Simulation summary

We ran r2SCAN on orthorhombic CuBiBaSe$_{3}$ [Pnma, orthorhombic] and found that its theoretical electronic band gap is 0.88 eV.